Computed values

We ran PET-OMAD-S (machine-learned potential) on Ba3PbSe4 in Pm-3m (remark: doubtful: the cell and its end members may not have kept one structure) and found that its alloy formation enthalpy from the Fm3̄m parent compounds BaSe and PbSe is 13.25 meV atom⁻¹.
We ran PBE on BaPbSe₂ in #123 (remark: doubtful: the cell and its end members may not have kept one structure) and found that its alloy formation enthalpy from the Fm3̄m parent compounds BaSe and PbSe is 22.99 meV atom⁻¹.